## AgSr3 (R-3c)
r²SCAN results
lattice parameter a: 7.713 Å
c-axis lattice parameter: 22.16 Å
theoretical density: 3.235 g/cm^3
avg. NN distance rNN: 3.168 Å
average bond length from Ag to its 6 closest atoms: 3.168 Å

## TiV3 (Fm-3m)
MGGAC results
mean density of states in a window of roughly ±0.4 eV centred on EF: 1.703 states/eV per atom

## PdSrSi3 (I4mm), Si-site Ge (5-fold site), substitution level 1/27
HSE results
ΔE_sub: 0.0 eV

## ordered Hf0.5Zr0.5Ga(110) surface (I41md), film thickness 6.8 Å
HSE results
calculated electronic band gap: 0.0 eV